DFT results

According to DFT (PBEsol), MgZn5STe4Se [Pm] has a directionally averaged hole effective mass (harmonic mean) of 0.219 m_e and an alloy formation enthalpy from the Pm parent compounds MgZn5SSe5 and MgZn5STe5 of 15.78 meV/atom.
At the DFT (PBEsol) level, boron on the germanium site in Bi2Ge3O9 [P6_3/m] (site fraction 1/6) shows a net magnetic moment of the simulation cell (spin only) of 0.987 μ_B and a largest local spin magnetic moment μ_spin of 0.273 μ_B.
At the HSE06 hybrid DFT level, Si substituting for B (site 3 of 4) in Al4B4N7P [Pm] (25% Si) shows a near-Fermi-level density of states (DOS, window half-width ≈ 0.4 eV) of 0.048 states/eV per atom.
At the DFT (PBEsol) level, ordered Ba2.5Ca0.5Mg2 [P4/mmm] shows a near-Fermi-level density of states (DOS, window half-width ≈ 0.2 eV) of 1.057 states/eV per atom, an arithmetic mean of the Voigt and Reuss shear moduli of 11.00 GPa, an isotropic Young's modulus in the Voigt–Reuss–Hill (VRH) scheme of 26.94 GPa, an elastic constant C11 of 25.20 GPa, an elastic constant C12 of 11.59 GPa and an elastic constant C13 of 12.78 GPa.
According to PET-OMat-S (machine-learned potential), the Zr6AlAs2 (10-10) surface [P-62m] (d_slab = 19.0 Å) has a surface energy per unit area of 1.38 J m⁻².
At the SevenNet-l3i5 (machine-learned potential) level, Ta2Fe3Ga [P63/mmc] shows a ΔEf of -0.32 eV per atom.
According to DFT (PBEsol), SnSi2N4 [Pm] (remark: doubtful) has a directionally averaged hole effective mass (harmonic mean) of 1.606 m_e.
At the DFT (PBEsol) level, the (001) surface of Ti2As [I4/mmm] (14.1 Å film) shows a near-Fermi-level density of states (DOS, window half-width ≈ 0.2 eV) of 1.038 states/eV per atom.